Calculated properties

NpRh$_2$Rb$_2$S$_6$ (C2/m) / r2SCAN meta-GGA / centroid of the occupied Np 5f PDOS (E$_{VBM}$ = 0): -0.66 eV / S 3p orbital occupancy per atom: 4.6 / centroid of the occupied S 3p PDOS (E$_{VBM}$ = 0): -3.06 eV
C16H10AuN6NaS6 (P21/c) / r2SCAN+SOC / bandgap (r2SCAN, SOC included): 1.58 eV
Ir$_3$Rh$_3$Ta$_2$ (Pmmm) / r2SCAN meta-GGA / Ta 5d orbital occupancy per atom: 3.8 / E$_F$-referenced center of mass of the occupied Ta 5d partial DOS: -3.64 eV / Rh 4d orbital occupancy per atom: 8.2 / E$_F$-referenced center of mass of the occupied Rh 4d partial DOS: -3.22 eV / Ir 5d orbital occupancy per atom: 7.9 / E$_F$-referenced center of mass of the occupied Ir 5d partial DOS: -3.50 eV
AgScHfS4 (Imma) / r2SCAN meta-GGA / slope of E$_g$ versus pressure: -37.5 meV/GPa / calculated dE_g/d ln V: 2.87 eV / calculated hydrostatic deformation potential of the lowest direct gap (dE/d ln V): 2.87 eV / bulk modulus: 76.5 GPa
BaMnO2Cl (Cmcm) / HSE06 hybrid DFT / calculated band-gap energy: 4.8 eV
Al$_5$ZnAg$_6$ (C2/m) / r2SCAN meta-GGA / unscreened free-carrier plasma energy ħω_p: 7.28 eV / minimum Drude plasma frequency over polarization directions: 6.75 eV / lowest plasmon frequency: 9.82 eV / −ε′/ε″ (633 nm): 0.88 / solar absorptance α$_s$ (opaque): 22 % / visible light transmittance of a 10 nm film: 21 %
RuTlKCl$_6$ (C2) / r2SCAN+rVV10 / K 3p orbital occupancy per atom: 6.0 / centroid of the occupied K 3p PDOS (E$_{VBM}$ = 0): -12.74 eV / Tl 6s orbital occupancy per atom: 1.9 / centroid of the occupied Tl 6s PDOS (E$_{VBM}$ = 0): -3.78 eV / Tl 6p orbital occupancy per atom: 0.8 / Ru 4d orbital occupancy per atom: 6.3
U$_2$Fr$_2$S$_5$ (Cmce) / HSE06 hybrid DFT / calculated E$_g$^dir: 1.97 eV